Calculated properties

Crystal, Method, Remark, Result
rhombohedral GeSb2Te4(0001)/rhombohedral IrF3(01-12), r2SCAN+rVV10, -, separation work 1.05 J/m²; shortest interfacial contact distance 2.55 angstrom; interface dipole (ID) -2.66 eV
MoTa on an a-HfSiO4 substrate, r²SCAN, a learned potential made the glass; this method failed a lab check: effective work function on HfO₂, effective work function 4.239 eV
Fd-3m TiW(110) [bcc (110)] on P212121 Ag2SiO3(011), r2SCAN+rVV10 with HSE06 band edges, this method failed a lab check: a barrier's change between two metals on one substrate, Schottky barrier height for electrons 0.00 eV; Schottky barrier height for holes 2.02 eV
I4/mmm Pt2Si(112) on R3m MoS2(0001), r2SCAN+rVV10 with HSE06 band edges, this method failed a lab check: a barrier's change between two metals on one substrate, Schottky barrier height for electrons 0.60 eV; Schottky barrier height for holes 0.81 eV
tetragonal RbN3(001) deposited on orthorhombic BaTiO3(100), r2SCAN+rVV10 with HSE06 band edges, -, VBM of RbN3 relative to BaTiO3 1.00 eV; CBM of RbN3 relative to BaTiO3 3.05 eV
amorphous SiO2/largely crystalline HfO2 with a mixed oxide layer of 50% Lu and 50% Nb, r2SCAN with HSE06's opening, a learned potential made the glass, calculated slab band gap 4.316 eV
film of Nb3Ga2 on ZnO(0001), r2SCAN with HSE06 band edges, this method failed its lab check, Schottky barrier height for electrons -0.41 eV; Schottky barrier height for holes 2.91 eV
BN(0001) (layered boron nitride type)–Os(0001) interface, r2SCAN+rVV10, this method failed its lab check, ideal work of separation (W_sep) 0.50 J/m²; work of adhesion (capped at twice the metal surface energy) 0.50 J/m²; contact angle θ 150 °
film of Cu on N-terminated diamond(001), r2SCAN with HSE06 band edges, this method failed its lab check, Schottky barrier height for electrons 3.14 eV; Schottky barrier height for holes 2.15 eV
a-Al0.6Ga0.4O1.29N0.14/4H-SiC, dielectric-dependent PBE0, a learned potential made the glass, calculated electronic band gap of the insulating layer 5.564 eV
a-Ti0.8B0.2O1.9/GaN, r2SCAN with hybrid band edges, a learned potential made the glass, hole barrier height 1.228 eV
crystalline Zr3MoN4 on amorphous ZrO2 with 2 O/nm² between them, r²SCAN, a learned potential made the glass; this method failed its lab check, effective work function 3.932 eV
In0.4375Al0.4375Ga0.125Sb/GaSb on GaSb(001), HSE06+SOC, -, CBM of GaSb relative to In0.4375Al0.4375Ga0.125Sb -0.340 eV; VBM of In0.4375Al0.4375Ga0.125Sb relative to GaSb -0.062 eV; calculated band gap E_g of In0.4375Al0.4375Ga0.125Sb 0.991 eV; calculated band gap E_g of GaSb 0.589 eV
Si3N4(0001) (β-silicon nitride type)–Ag(111) interface, r2SCAN+rVV10, -, metal–substrate distance 2.07 angstrom
amorphous SiO2/largely crystalline HfO2 with a mixed oxide layer of 75% Dy and 25% Lu, r²SCAN, a learned potential made the glass, ΔV_th -0.380 V; thickness increment Δt 2.487 angstrom; excess energy per cation over the crystalline oxide -0.058 eV
Lu3W on an a-HfO2 substrate, r²SCAN, a learned potential made the glass, vacuum work function of the separated metal slab 3.121 eV; rigid work of separation 3.753 J/m²